In<sub>3</sub>GaP<sub>2</sub>Sb<sub>2</sub> (C2/m, #12) by DFT-PBEsol => Debye temperature from elastic wave velocities 227.9 K
SrMgCu2 (R-3m) by hybrid DFT (HSE06) => Debye temperature from elastic wave velocities 231.2 K